Computed values

| formula | symmetry | theory | result |
|---|---|---|---|
| CsTe2Y | P-3m1, No. 164 | TPSSh | calculated direct gap Eg,dir 2.302 eV |
| Al3MnOs2 | Cmmm, No. 65 | r²SCAN | total magnetic moment per atom 0.0 Bohr magnetons per atom |